Calculated properties

Calculations on AlNaSe₂(010) surface (C2/c, No. 15) (4.4 Å film) with MS1 yield a calculated energy band gap of 3.7 eV. Calculations on the (001) surface of YWN2 (Pnma) (10.4 Å film) with HISS yield a calculated energy band gap of 0.0 eV. With r²SCAN+D3(BJ)-ATM, we obtain for Hg(Al) in calcium titanate-type magnesium aluminate (1 in 12) a net spin magnetic moment per cell of 1 μB and a largest local magnetic moment (spin contribution) of 0.240 μB. With PBEsol, we obtain for As(N)⁰ (next to 1 Al and 3 Ga) in AlGa₃N₂As₂ (Pm, No. 6) (32-atom cell, from the pure elements) a defect formation enthalpy ΔH_f of -0.2 eV. With r²SCAN+SOC, we obtain for Ga(Sb)⁰ in Ga₃Nb₃Ti₇Sb₃ (P6̄2m, No. 189) (32-atom cell) a density of states within about 0.4 eV of the Fermi energy of 0.787 states/eV per atom. With MS1, we obtain for Li(Be) in BeSr₃N₂O (P4/mmm, No. 123) (1 in 4) (remark: doubtful: the moment doesn't fit the electron count, so bands are partly filled on this k-mesh) a net spin magnetic moment per cell of 0.555 μB and a largest local magnetic moment (spin contribution) of 0.140 μB. With LDA, we obtain for Nb₂Ti₂C₃ (P1̄, No. 2) a density of states within about 0.4 eV of the Fermi energy of 0.403 states/eV per atom. With r2SCAN, we obtain for Cu substituting for Co in CoWP2 (P63/mmc) (1 in 8) a substitutional energy of 1.1 eV.